r²SCAN+D3(BJ) gives SiH4 [I-43m, no. 217] an effective mass of electrons of 0.89 m_e.

DFT-PBEsol predicts that Au2GaAsSe4 [I-4, no. 82] (remark: doubtful: the gap is so narrow that the bands may be inverted) has an effective mass of electrons of 0.22 m_e.